Simulation summary

Calculations on Cd incorporated on the In sublattice (CdIn) (site 7 of 8) in In<sub>8</sub>P<sub>4</sub>As<sub>3</sub>Sb [Cm] (on 1 of 16 sublattice sites) with hybrid DFT (HSE06) yield a calculated widest gap near the Fermi level of 0.260 eV and a calculated gap between filled and empty levels of 0.000 eV. With DFT-PBEsol, we obtain for Ir substituting for Ge in rutile GeO2 [P42/mnm] (1 in 16) (remark: doubtful) a calculated widest gap near the Fermi level of 0.561 eV. Experiment gives undoped GeO2 (rutile, P42/mnm) an optical gap of 5.35 eV (direct-allowed transition).